First-principles data

HSE06 gives ordered Pd2In0.5Ga0.5Al2 (C2/m, monoclinic) (under 9 GPa) a mean density of states in a window of roughly ±0.2 eV centred on EF of 0.205 states/eV per atom.
HSE06 predicts that AlSb (P63/mmc) (remark: doubtful) has a mean density of states in a window of roughly ±0.2 eV centred on EF of 0.268 states/eV per atom.
HISS gives PdPtGe (P6_3mc, hexagonal) a mean density of states in a window of roughly ±0.2 eV centred on EF of 0.246 states/eV per atom.
PBEsol predicts that ScZrCu2 (P4mm) has a mean density of states in a window of roughly ±0.2 eV centred on EF of 0.873 states/eV per atom, a mean Fermi velocity ⟨vF⟩ of 2.785 10⁵ m/s, a polycrystalline shear modulus in the Voigt-Reuss-Hill approximation of 45.93 GPa, an isotropic Young's modulus in the Voigt–Reuss–Hill (VRH) scheme of 120.3 GPa, a second-order elastic constant C11 of 147.0 GPa and a second-order elastic constant C12 of 81.15 GPa.
LDA predicts that TiW5 (P-3m1) has a mean density of states in a window of roughly ±0.2 eV centred on EF of 0.452 states/eV per atom.
HSE06 gives MnP-type NiSi (-2% uniaxial strain parallel to [001]) a mean density of states in a window of roughly ±0.2 eV centred on EF of 0.185 states/eV per atom.
vdW-DF-cx predicts that Ta2MoCo (P4/mmm) has a mean density of states in a window of roughly ±0.2 eV centred on EF of 0.800 states/eV per atom and a mean Fermi velocity ⟨vF⟩ of 3.326 10⁵ m/s.
WC predicts that Hf3TiIr4 (Imm2) (-1.5% biaxial strain in the (100) plane) has a mean density of states in a window of roughly ±0.2 eV centred on EF of 0.725 states/eV per atom.